When silicon containing 10^19.75 gallium atoms per cm³, grown in a 10^−1 bar hydrogen atmosphere at 1200 °C and then heat-treated at 300 °C is calculated with HSE (25% exact exchange in Si, 33% in Ge) defect energies with mass action (remark: in holes, at the solubility limit), the common logarithm of the doping limit per cubic centimetre is 20.06.

We ran our DFT code (PBEsol) on 20 nm of Si with 1×10²¹ cm⁻³ P on 1×10¹⁸ cm⁻³ B, after 0.0054 s at 1250 °C with 0.6 times the interstitials and found that its drive-in length is 8.46 nm, its sheet resistance (R_sh) is 203 Ω/sq, its dopant roll-off at the junction is 0.896 nm/decade and its electrically active impurity concentration at the surface is 42.6 10¹⁹ cm⁻³.

We ran Quantum ESPRESSO (PBE, charged gate) on the CN/Si1Ge3Si1/F n-channel at +1% strain and a sheet carrier density of 1.8E13 cm⁻² and found that its ΔE_g (Stark) is -21 meV, its applied gate voltage is -1.69 V and its capacitance-equivalent thickness t_CET is 1.83 nm.

When Mg13Nd3Tm4 (#99) is calculated with r²SCAN, the calculated density is 4.56 g/cm3.

When tetragonal CaTiO3 (I4/mcm) is calculated with HSE06, the calculated E_g^dir is 3.86 eV. Measurements on CaTiO3 (orthorhombic perovskite, Pnma) find a smallest direct gap of 3.5 eV (Gamma-Gamma, approximate).

When Au3In/Au(111), 300 °C, 100 Pa is calculated with VASP (RPBE), the E_exch with layer 2 (minimum) is 0.04 eV, the O + H reaction barrier is 0.55 eV and the ΔE‡(OH + H) is 0.40 eV.

We ran r2SCAN+rVV10 on CsCeO2F (P4/mmm) and found that its ΔH_f is -3.29 eV per atom.

We ran r2SCAN+rVV10 on BiLiZr (#129) and found that its ΔH_f is -0.39 eV per atom.

When L21 FeRu2Si is calculated with r²SCAN, the magnetization M is 1.02 μB/atom.

When Rb2O2 (Immm) is calculated with r²SCAN, the atomic volume is 22.1 Å³/atom.

We ran r²SCAN on CsLiWO4 (P21/c) and found that its atomic volume is 19.1 Å³/atom.

When N2TeTh2 (#164) is calculated with HSE06, the calculated E_g^dir is 1.62 eV.